First-principles data

| Crystal | System | Functional | Remark | Result |
|---|---|---|---|---|
| Cu(111) (clean surface) | C atom (bonded to 2 H and 2 C) of intact adsorbed EtCOOH, coverage 1.14 per nm² | r2SCAN ΔSCF on r2SCAN+rVV10 geometries | not checked against measurements | initial-state part of the C 1s shift (relative to C bonded to 2 H and 2 C in gaseous EtCOOH, after adding the adsorbate-free surface's work function) 1.12 eV |
| Ru(0001) (clean surface) | C atom (bonded to 3 H and Si; one of 3 alike) of intact adsorbed SiMe3(OEt), coverage 0.99 per nm² | r2SCAN ΔSCF on r2SCAN+rVV10 geometries | not checked against measurements; at best metastable, as a reacted form is lower | initial-state part of the C 1s shift (relative to C bonded to 3 H and Si in gaseous SiMe3(OEt), after adding the adsorbate-free surface's work function) 1.69 eV |
| fully oxygen-covered TiN(111), with the O adatoms extending the N sublattice and a third of them carrying H | C atom (in C7H18NSi, which has no bond to the surface; bonded to 2 H, N and C; one of 2 alike) of reacted trimethyl(pyrrolidino)silane (turned into C7H18NSi (with H from the slab, with no bond to the surface)), coverage 1.08 per nm² | r2SCAN ΔSCF on r2SCAN+rVV10 geometries | not checked against measurements; an idealized termination; other products may be lower | initial-state part of the C 1s shift (relative to C bonded to 2 H, N and C in gaseous SiMe3(NC4H8), after adding the adsorbate-free surface's work function) 1.54 eV |
| W(110) (clean surface) | C atom (in C6H17N3Si; bonded to 3 H and N; C-N 1.45 Å) of reacted SiH(NMe2)3 (split into C6H18N3Si (on W) and H (on W)), coverage 0.88 per nm² | r2SCAN ΔSCF on r2SCAN+rVV10 geometries | not checked against measurements; other products may be lower | initial-state part of the C 1s shift (relative to C bonded to 3 H and N in gaseous SiH(NMe2)3, after adding the adsorbate-free surface's work function) 1.14 eV |
| dried amorphous SiO₂ substrate with exposed, strained silicon sites and 1.4 × 10¹⁴ free OH groups per cm² | C atom (in C2H3O2; bonded to 2 O and C) of reacted acetic acid (split into C2H3O2 (on Si) and H (on O)), coverage 0.69 per nm² | r2SCAN ΔSCF on r2SCAN+rVV10 geometries | not checked against measurements; one small patch, and a learned potential made the glass; the surface is metastable, as it has a lower form; other products may be lower | C 1s chemical shift in the initial-state approximation, referenced to carbon bonded to 2 O and one C in the free AcOH molecule 0.96 eV |
| α-aluminum oxide | C dopant on an Al site (C_{Al}), charge -1, atom: C with 3 O at 1.50 Å and 1 Al at 2.10 Å, part of the defect | r2SCAN ΔSCF | such values missed their lab check | C 1s BE shift due to initial-state effects, relative to the C-on-Al defect at q = +1 -4.63 eV |
| bare Si(100), with buckled dimers (p(2×2)) | C atom (bonded to 2 H, O and C) of intact adsorbed EtOH, coverage 0.85 per nm² | r2SCAN ΔSCF on r2SCAN+rVV10 geometries | not checked against measurements | initial-state part of the C 1s shift (relative to C bonded to 2 H, O and C in gaseous EtOH) 2.19 eV |
| Mo(110) (clean surface) | C atom (bonded to 3 H and Si; one of 4 alike) of intact adsorbed SiMe3(NHSiMe3), coverage 0.89 per nm² | r2SCAN ΔSCF on r2SCAN+rVV10 geometries | not checked against measurements | initial-state part of the C 1s shift (relative to C bonded to 3 H and Si in gaseous SiMe3(NHSiMe3), after adding the adsorbate-free surface's work function) 1.63 eV |